Computed values

- Pb2Mg(BO3)2 (C2/m): r²SCAN electrons per atom (filled shells, Pb 6s) 1.9, band centre from the valence band top (filled shells, Pb 6s) -5.61 eV, electrons per atom (filled shells, Pb 6p) 0.9, band centre from the valence band top (filled shells, Pb 6p) -3.41 eV, electrons per atom (filled shells, B 2p) 1.0, band centre from the valence band top (filled shells, B 2p) -4.78 eV
- ZnIn2SnO6 (R3): r²SCAN electrons per atom (filled shells, Zn 3d) 10, band centre from the valence band top (filled shells, Zn 3d) -3.93 eV, electrons per atom (filled shells, In 5s) 0.6, band centre from the valence band top (filled shells, In 5s) -4.68 eV, electrons per atom (filled shells, In 5p) 0.7, band centre from the valence band top (filled shells, In 5p) -2.96 eV
- TlInCr2O8 (C2/m): r²SCAN electrons per atom (filled shells, In 5p) 0.6, band centre from the valence band top (filled shells, In 5p) -3.91 eV, electrons per atom (filled shells, Cr 3d) 3.9, band centre from the valence band top (filled shells, Cr 3d) -3.68 eV, electrons per atom (filled shells, O 2p) 4.7, band centre from the valence band top (filled shells, O 2p) -2.17 eV
- Ca2Pt3Cu (P63/mmc): r²SCAN electrons per atom (filled shells, Pt 5d) 9.3, band centre from the Fermi level (filled shells, Pt 5d) -3.24 eV, electrons per atom (filled shells, Cu 3d) 9.8, band centre from the Fermi level (filled shells, Cu 3d) -2.74 eV
- RhSeBr (C2/m): r2SCAN+rVV10 electrons per atom (filled shells, Rh 4d) 8.0, band centre from the valence band top (filled shells, Rh 4d) -2.37 eV, electrons per atom (filled shells, Se 4p) 4.1, band centre from the valence band top (filled shells, Se 4p) -3.47 eV, electrons per atom (filled shells, Br 4p) 5.3, band centre from the valence band top (filled shells, Br 4p) -3.71 eV
- LaRhPdIn (P-6m2): r²SCAN electrons per atom (filled shells, La 5d) 2.0, band centre from the Fermi level (filled shells, La 5d) -2.33 eV, electrons per atom (filled shells, La 4f) 0.2, band centre from the Fermi level (filled shells, La 4f) -1.94 eV, electrons per atom (filled shells, Rh 4d) 8.5, band centre from the Fermi level (filled shells, Rh 4d) -1.91 eV
- Cs2Li4BiSb (Pmm2): r2SCAN+rVV10 electrons per atom (filled shells, Sb 5s) 1.7, band centre from the valence band top (filled shells, Sb 5s) -8.13 eV, electrons per atom (filled shells, Sb 5p) 4.9, band centre from the valence band top (filled shells, Sb 5p) -1.27 eV
- Sc3Ta2WC6 (C2/m): r²SCAN electrons per atom (filled shells, Sc 3d) 1.8, electrons per atom (filled shells, Ta 5d) 3.6, electrons per atom (filled shells, W 5d) 4.4, electrons per atom (filled shells, C 2p) 3.4, band centre from the Fermi level (filled shells, C 2p) -3.44 eV